DFT results

When He_i diffusion in TaN (P-6m2, #187) (at the highest saddle for diffusion along [001], He next to 3 Ta and 3 N) is calculated with DFT (r2SCAN), the shortest helium-tantalum distance is 1.94 Å, the shortest helium-nitrogen distance is 1.95 Å, the d(He–nearest ideal Ta site) is 1.81 Å and the He jump distance is 1.36 Å.